DFT results

h-BN in P63/mmc, Mg on B's site next to Mg on B's site, at the measured lattice, charge -1, spin 1/2, about C1 symmetry, nucleus: Mg with 4 N at 1.89 to 2.37 Å, part of the defect, 2.0 Å from the atom with the most spin
functional: DD-PBE0 on HSE06 geometries
remark: this charge is never the stable one; the isotropic part lacks core polarization
isotropic ²⁵Mg hyperfine coupling a: 5.77 MHz
axial ²⁵Mg hyperfine coupling b (A∥ = a + 2b): -0.60 MHz